r2SCAN+rVV10 run on Ru(0001) (clean surface), surface Ru atom (bonded to 9 Ru, and to C of the adsorbate; level with the adsorbate-free surface's top heavy atom; one of 3 alike) beside intact adsorbed aniline, surface coverage 0.99 nm⁻² finished: min. Ru-Ru bond distance = 2.58 Å, d_max(Ru–Ru) = 2.78 Å, interatomic distance of the Ru-C bond (substrate to adsorbate) = 2.15 Å